First-principles data

Formula; Space group; Functional; vt (polycrystal) [km/s]; Debye temperature from elastic constants [K]
cubic MgCdIn4O8; F-43m; r2SCAN; 2.919; 410.8
cubic ordered Mg0.75Cd0.25O; P-43m; SevenNet-l3i5+D3(BJ) (machine-learned potential); 2.949; 420.0